Calculations on KLi2Sb [R3m, No. 160] with MS0 yield a heat of formation of -0.59 eV/atom.
Calculations on ordered Sc0.5Al0.5N [P-4m2, No. 115] (under biaxial strain of -2% in the (001) plane) with DFT-HSE06 yield a computed direct gap E_g,dir of 4.296 eV.
Calculations on ordered Cd0.25Hg0.25Zn0.5Se [P3m1, No. 156] (shear strain of +6.75% between the [11-20] and [1-100] directions) with DFT-r2SCAN yield a computed direct gap E_g,dir of 0.452 eV.
Calculations on YInSe2 [R-3m] with DFT-r2SCAN yield a m_e* of 0.70 m₀.
With SCAN, we obtain for Li2CN2 [R-3m] a computed E_gap of 4.30 eV.
Calculations on GeS2 [P3_121, No. 152] ((0001) biaxial strain, ε_∥ = +1.5%, ε_⊥ = 0) with optB88-vdW (remark: without LO-TO splitting) yield a highest Γ-point phonon frequency of 369 1/cm.
With DD-PBE0, we obtain for Ba3SrNb2O9 [P-3m1] a computed E_gap of 5.06 eV.
Calculations on NaGaSe2 [R-3m, No. 166] with WC yield a harmonic average of the effective mass of holes over crystal directions of 0.476 m₀.
With DFT-PBEsol, we obtain for W5Cr [P4/mmm] a cell volume per atom of 15.0 Å3/atom.
With TM, we obtain for MgRhZn [P-62m, No. 189] (remark: doubtful: it includes the strain energy of another functional's geometry) a heat of formation of -0.25 eV/atom.
Calculations on CdRhNiTl [F-43m, No. 216] with MACE-MPA-0 (machine-learned potential) yield a bulk modulus K of 120 GPa.
Calculations on YHfZn4 [P4/mmm, No. 123] with PET-OMAD-S (machine-learned potential) yield a wavenumber of the lowest-lying optical phonon at the Brillouin zone centre (negative if imaginary) of 73.35 1/cm.